formula	system	method	remark	result
non-crystalline Si3N4 with 4.3 surface NH2 and 4.3 surface NH per square nanometer	reaction N-H* + Hf(NMe2)4 → N-Hf(NMe2)3* + HNMe2 (Hf(NMe2)4 = tetrakis(dimethylamido)hafnium) at a full inhibitor layer of 1,2-ethanedithiol (bound by ethanedithiol + NH2* → C2H5S2* + NH3; 3.4 per nm²), 1.16 nm² cell	r2SCAN+rVV10	an unconfirmed saddle; one patch of a glass that a learned potential made; the reference layer relaxed to a lower form; the slab has a lower form	Bader charge of the reacting H atom at the transition state 0.46 e; Bader charge of the reacting Hf atom at the transition state 2.42 e
amorphous MoO3 surface bearing 4.1 OH groups per square nanometer, a model of the native oxide on Mo metal	reaction O-H* + Ru(EtCp)2 → O-Ru(EtCp)* + EtCpH (Ru(EtCp)2 = bis(ethylcyclopentadienyl)ruthenium) at a full inhibitor layer of 3-hexyne (bound by hexyne + H* → C6H11*; 2.7 per nm²), less one molecule per cell,, 1.46 nm² cell	r2SCAN+rVV10	an unconfirmed saddle; one patch of a glass that a learned potential made	Bader charge of the reacting H atom at the transition state 0.48 e; Bader charge of the reacting Ru atom at the transition state 0.84 e; Bader charge of the reacting C atom at the transition state -0.19 e
amorphous-like RuO2 layer on Ru(0001) with 3.8 surface OH per nm² (modelling Ru's native oxide)	reaction O-H* + Ru(EtCp)2 → O-Ru(EtCp)* + EtCpH (Ru(EtCp)2 = bis(ethylcyclopentadienyl)ruthenium) at a full inhibitor layer of butanethiol (bound by BuSH + OH* → C4H9S* + H2O; 3.8 per nm²), less one molecule per cell,, 1.57 nm² cell	r2SCAN+rVV10	a spectator ligand has slipped on or left its metal; an unconfirmed saddle; one patch of a glass that a learned potential made; the reference layer relaxed to a lower form	Bader charge of the reacting H atom at the transition state 0.19 e; Bader charge of the reacting Ru atom at the transition state 0.89 e; Bader charge of the reacting C atom at the transition state -0.12 e
amorphous Al2O3 bearing 7.2 fluorine atoms per square nanometer	reaction [C6H6N]H* + Hf(NMe2)4 → [C6H6N]Hf(NMe2)3* + HNMe2 (Hf(NMe2)4 = tetrakis(dimethylamido)hafnium) at a full inhibitor layer of aniline (bound by aniline → aniline*; 0.9 per nm²), 1.11 nm² cell	r2SCAN+rVV10	an unconfirmed saddle; one patch of a glass that a learned potential made; the slab has a lower form	Bader charge of the reacting H atom at the transition state 0.49 e; Bader charge of the reacting Hf atom at the transition state 2.46 e
(-111) facet of monoclinic HfO2 bearing 2.3 terminal and 2.3 bridging hydroxyl (OH) groups per square nanometer	reaction O-H* + RuO4 → O-RuO3(OH)*, 1.31 nm² cell	r2SCAN+rVV10	the reference surface relaxed to a lower form; the surface rearranged as it relaxed	Bader charge of the reacting H atom at the transition state 0.61 e; Bader charge of the reacting Ru atom at the transition state 2.42 e
bare tungsten(110)	reaction [C4H10O3P]H* + MoF6 → [C4H10O3P]MoF5* + HF at a full inhibitor layer of butylphosphonic acid (bound by BuPO3H2 → PC4H10O3* + ½ H2; 5.4 per nm²), 1.48 nm² cell	r2SCAN+rVV10	an unconfirmed saddle; its electronic state is in doubt	Bader charge of the reacting H atom at the transition state 0.69 e; Bader charge of the reacting O atom at the transition state -1.49 e; Bader charge of the reacting Mo atom at the transition state 2.63 e; Bader charge of the reacting F atom at the transition state -0.78 e
native oxide of tungsten, modeled as amorphous WO3 with 4.1 OH per nm²	reaction O-H* + MoO2Cl2 → O-MoO2Cl* + HCl at a full inhibitor layer of 3-hexyne (bound by hexyne + H* → C6H11*; 2.7 per nm²), less one molecule per cell,, 1.46 nm² cell	r2SCAN+rVV10	one patch of a glass that a learned potential made	Bader charge of the reacting H atom at the transition state 0.52 e; Bader charge of the reacting Mo atom at the transition state 2.56 e; Bader charge of the reacting Cl atom at the transition state -0.55 e
clean TiN(100) surface	reaction C4H10O3P* + H2O → BuPO3H2 + OH* at a full inhibitor layer of butylphosphonic acid (bound by BuPO3H2 → PC4H10O3* + ½ H2; 5.6 per nm²), 1.78 nm² cell	r2SCAN+rVV10	-	Bader charge of the reacting H atom at the transition state 0.65 e